compound	symmetry	theory	remark	BiSb3Te6–InSb3Te6 mixing energy (R3m endmembers as reference) [meV/atom]
InBiSb6Te12	Pm	HSEsol	doubtful: it includes the strain energy of another functional's geometry	2.060